Q: What does r2SCAN give for Ir2NiCo (C2/m, monoclinic)?
A: The magnitude of e²qQ/h at the Ni site is 5.83 MHz and the highest nuclear quadrupole resonance frequency of nickel is 3.06 MHz.

Q: What does r2SCAN+rVV10 give for Cs2NaZrI6 (C2/m)?
A: The calculated energy band gap is 0.35 eV.